Formula & System & Method & Remark & Result \\
\hline
amorphous SiO2 with 4.1 OH per nm² & reaction O-H* + Si(NCO)4 → O-Si(NCO)3* + HNCO at a full inhibitor layer of (dimethylamino)trimethylsilane (bound by SiMe3(NMe2) + H* → SiC3H9* + C2H7N; 2.8 per nm²), less one molecule per cell,, 1.45 nm² cell & r2SCAN+rVV10 & one patch of a glass that a learned potential made; the slab has a lower form & d(H–N) of the reacting pair at the TS 1.29 Å; d(Si–O) of the reacting pair at the TS 1.79 Å; d(O–H) of the reacting pair at the TS 1.21 Å; d(Si–N) of the reacting pair at the TS 1.94 Å \\
bare W(110) & reaction [C3H2N2]H* + Hf(NMe2)4 → [C3H2N2]Hf(NMe2)3* + HNMe2 (Hf(NMe2)4 = tetrakis(dimethylamido)hafnium) at a full inhibitor layer of imidazole (bound by imidazole → C3H3N2* + ½ H2; 6.1 per nm²), less one molecule per cell,, 1.48 nm² cell & r2SCAN+rVV10 & - & d_short(H-N) of the reacting pairs at the TS 1.04 Å; longer forming-or-breaking H-N distance at the TS 1.84 Å; d_short(Hf-N) of the reacting pairs at the TS 2.31 Å; longer forming-or-breaking Hf-N distance at the TS 2.90 Å \\